Simulation summary

MACE-MPA-0 (machine-learned potential) gives the (100) surface of Th2NSbO (I-4m2) (8.0 Å film) a surface energy of 1.13 J/m2.

GGA-PBEsol gives the (010) facet of BiCaClO2 (P21/m) (6.1 Å film) a surface energy of 0.60 J/m2.